First-principles data

Task: estimate the DFT-r2SCAN result for monoclinic La₆CN₃F₂ (C2/m).
Answer: zz component of the C electric-field-gradient tensor in its principal axis system -0.71 ×10²¹ V/m², EFG asymmetry parameter η at the C site 0.11, zz component of the F electric-field-gradient tensor in its principal axis system 0.24 ×10²¹ V/m² and EFG asymmetry parameter η at the F site 0.24

Task: estimate the DFT-r2SCAN result for monoclinic SrS₃O₁₀ (P2₁/c).
Answer: zz component of the Sr electric-field-gradient tensor in its principal axis system 2.51 ×10²¹ V/m², EFG asymmetry parameter η at the Sr site 0.85, Sr NQCC (absolute value) 18.5 MHz and highest Sr NQR frequency 2.90 MHz

Q: What does DFT-r2SCAN give for HfNiRhPd (Pmmm)?
A: The zz component of the Hf electric-field-gradient tensor in its principal axis system is 2.81 ×10²¹ V/m², the EFG asymmetry parameter η at the Hf site is 0.48, the Hf NQCC (absolute value) is 229 MHz, the highest Hf NQR frequency is 47.9 MHz, the zz component of the Ni electric-field-gradient tensor in its principal axis system is 1.44 ×10²¹ V/m² and the EFG asymmetry parameter η at the Ni site is 0.19.

Q: What does DFT-r2SCAN give for tetragonal Ta₄VRu₃ (P4/mmm)?
A: The zz component of the Ta electric-field-gradient tensor in its principal axis system is 1.41 ×10²¹ V/m², the EFG asymmetry parameter η at the Ta site is 0.73, the Ta NQCC (absolute value) is 108 MHz, the highest Ta NQR frequency is 21.9 MHz, the zz component of the V electric-field-gradient tensor in its principal axis system is -0.32 ×10²¹ V/m² and the EFG asymmetry parameter η at the V site is 0.00.

Task: estimate the r2SCAN+U result for trigonal CrRhAsO₆ (P3̄1c).
Answer: zz component of the As electric-field-gradient tensor in its principal axis system 1.43 ×10²¹ V/m², EFG asymmetry parameter η at the As site 0.00, As NQCC (absolute value) 10.7 MHz, highest As NQR frequency 5.36 MHz, zz component of the O electric-field-gradient tensor in its principal axis system -10.8 ×10²¹ V/m² and EFG asymmetry parameter η at the O site 0.99

Task: estimate the r2SCAN+U result for CaCo(AsO4)(OH) (P212121).
Answer: zz component of the As electric-field-gradient tensor in its principal axis system 3.50 ×10²¹ V/m², EFG asymmetry parameter η at the As site 0.76, As NQCC (absolute value) 26.3 MHz and highest As NQR frequency 14.4 MHz

Task: estimate the DFT-r2SCAN result for monoclinic MgRh₂Zn₂ (C2/m).
Answer: zz component of the Zn electric-field-gradient tensor in its principal axis system -1.82 ×10²¹ V/m², EFG asymmetry parameter η at the Zn site 0.83, Zn NQCC (absolute value) 5.38 MHz and highest Zn NQR frequency 1.46 MHz

Task: estimate the DFT-r2SCAN result for tetragonal LaAgZnGe₂ (I4̄m2).
Answer: zz component of the La electric-field-gradient tensor in its principal axis system 4.24 ×10²¹ V/m², EFG asymmetry parameter η at the La site 0.00, La NQCC (absolute value) 21.1 MHz, highest La NQR frequency 4.52 MHz, zz component of the Ag electric-field-gradient tensor in its principal axis system -3.99 ×10²¹ V/m² and EFG asymmetry parameter η at the Ag site 0.00

Q: What does DFT-r2SCAN give for monoclinic Ba₆RhAu₃ (P2₁/c)?
A: The zz component of the Rh electric-field-gradient tensor in its principal axis system is -1.71 ×10²¹ V/m² and the EFG asymmetry parameter η at the Rh site is 0.44.

Q: What does r2SCAN+rVV10 give for Tl2Mn2TiTe6 (C2/m)?
A: The zz component of the Tl electric-field-gradient tensor in its principal axis system is -8.34 ×10²¹ V/m², the EFG asymmetry parameter η at the Tl site is 0.38, the zz component of the Mn electric-field-gradient tensor in its principal axis system is 0.61 ×10²¹ V/m², the EFG asymmetry parameter η at the Mn site is 0.76, the Mn NQCC (absolute value) is 4.89 MHz and the highest Mn NQR frequency is 1.34 MHz.

Task: estimate the r2SCAN+rVV10 result for orthorhombic ordered MgTe₀.₇₅S₀.₂₅ (Pmm2).
Answer: zz component of the S electric-field-gradient tensor in its principal axis system 2.34 ×10²¹ V/m², EFG asymmetry parameter η at the S site 0.95, S NQCC (absolute value) 3.92 MHz and highest S NQR frequency 2.24 MHz

Q: What does DFT-r2SCAN give for Hf2Co2In (Immm)?
A: The zz component of the Hf electric-field-gradient tensor in its principal axis system is 5.64 ×10²¹ V/m², the EFG asymmetry parameter η at the Hf site is 0.44, the Hf NQCC (absolute value) is 460 MHz, the highest Hf NQR frequency is 96.5 MHz, the zz component of the Co electric-field-gradient tensor in its principal axis system is 3.47 ×10²¹ V/m² and the EFG asymmetry parameter η at the Co site is 0.07.

Q: What does DFT-r2SCAN give for cubic WGa₄ (Im3̄m)?
A: The zz component of the W electric-field-gradient tensor in its principal axis system is 0.00 ×10²¹ V/m², the zz component of the Ga electric-field-gradient tensor in its principal axis system is -22.2 ×10²¹ V/m², the EFG asymmetry parameter η at the Ga site is 0.00, the Ga NQCC (absolute value) is 91.8 MHz and the highest Ga NQR frequency is 45.9 MHz.

Q: What does r2SCAN+U give for Bi2NiMnO6 (P21/c)?
A: The zz component of the Bi electric-field-gradient tensor in its principal axis system is -11.4 ×10²¹ V/m², the EFG asymmetry parameter η at the Bi site is 0.43, the Bi NQCC (absolute value) is 116 MHz, the highest Bi NQR frequency is 19.1 MHz, the zz component of the Ni electric-field-gradient tensor in its principal axis system is -0.81 ×10²¹ V/m² and the EFG asymmetry parameter η at the Ni site is 0.35.

Task: estimate the r2SCAN+rVV10 result for monoclinic K₃Ce₂AcSe₆ (C2/m).
Answer: zz component of the Ac electric-field-gradient tensor in its principal axis system 12.2 ×10²¹ V/m² and EFG asymmetry parameter η at the Ac site 0.03

Q: What does DFT-r2SCAN give for trigonal Y₂Ga₆Al (P3̄m1)?
A: The zz component of the Al electric-field-gradient tensor in its principal axis system is -1.24 ×10²¹ V/m², the EFG asymmetry parameter η at the Al site is 0.00, the Al NQCC (absolute value) is 4.38 MHz and the highest Al NQR frequency is 1.31 MHz.

Q: What does r2SCAN+U give for TlBa2Cu2AmO7 (Pmm2)?
A: The zz component of the Cu electric-field-gradient tensor in its principal axis system is -6.06 ×10²¹ V/m², the EFG asymmetry parameter η at the Cu site is 0.05, the Cu NQCC (absolute value) is 32.2 MHz and the highest Cu NQR frequency is 16.1 MHz.

Q: What does DFT-r2SCAN give for Zr2NiSi (Amm2)?
A: The zz component of the Ni electric-field-gradient tensor in its principal axis system is 2.67 ×10²¹ V/m², the EFG asymmetry parameter η at the Ni site is 0.01, the Ni NQCC (absolute value) is 10.5 MHz, the highest Ni NQR frequency is 5.24 MHz, the zz component of the Si electric-field-gradient tensor in its principal axis system is 0.23 ×10²¹ V/m² and the EFG asymmetry parameter η at the Si site is 0.99.

Task: estimate the r2SCAN+U result for rhombohedral Sr₃NiPtO₆ (R3̄c).
Answer: zz component of the Sr electric-field-gradient tensor in its principal axis system 3.87 ×10²¹ V/m², EFG asymmetry parameter η at the Sr site 0.81, Sr NQCC (absolute value) 28.6 MHz, highest Sr NQR frequency 4.50 MHz, zz component of the Ni electric-field-gradient tensor in its principal axis system 5.17 ×10²¹ V/m² and EFG asymmetry parameter η at the Ni site 0.00

Q: What does r2SCAN+rVV10 give for triclinic C₉H₅N (P1̄)?
A: The zz component of the N electric-field-gradient tensor in its principal axis system is -9.48 ×10²¹ V/m², the EFG asymmetry parameter η at the N site is 0.31, the N NQCC (absolute value) is 4.68 MHz and the highest N NQR frequency is 3.88 MHz.

Task: estimate the r2SCAN+U result for rhombohedral AgV₂(PO₄)₃ (R3̄c).
Answer: zz component of the Ag electric-field-gradient tensor in its principal axis system -5.66 ×10²¹ V/m², EFG asymmetry parameter η at the Ag site 0.00, zz component of the V electric-field-gradient tensor in its principal axis system -10.9 ×10²¹ V/m², EFG asymmetry parameter η at the V site 0.00, V NQCC (absolute value) 13.7 MHz and highest V NQR frequency 2.93 MHz

Task: estimate the r2SCAN+rVV10 result for orthorhombic Ac₃Bi₂Te (Immm).
Answer: zz component of the Bi electric-field-gradient tensor in its principal axis system -2.46 ×10²¹ V/m², EFG asymmetry parameter η at the Bi site 0.95, Bi NQCC (absolute value) 25.1 MHz, highest Bi NQR frequency 3.86 MHz, zz component of the Te electric-field-gradient tensor in its principal axis system 1.81 ×10²¹ V/m² and EFG asymmetry parameter η at the Te site 0.22

Q: What does r2SCAN+rVV10 give for orthorhombic Rb₂OSeCl₄ (Cmcm)?
A: The zz component of the Cl electric-field-gradient tensor in its principal axis system is 15.4 ×10²¹ V/m², the EFG asymmetry parameter η at the Cl site is 0.12, the Cl NQCC (absolute value) is 30.5 MHz and the highest Cl NQR frequency is 15.3 MHz.

Task: estimate the DFT-r2SCAN result for tetragonal Ba₂MgRh₄Sb₃ (P4̄m2).
Answer: zz component of the Ba electric-field-gradient tensor in its principal axis system -3.39 ×10²¹ V/m², EFG asymmetry parameter η at the Ba site 0.28, Ba NQCC (absolute value) 19.4 MHz, highest Ba NQR frequency 9.81 MHz, zz component of the Mg electric-field-gradient tensor in its principal axis system 0.86 ×10²¹ V/m² and EFG asymmetry parameter η at the Mg site 0.00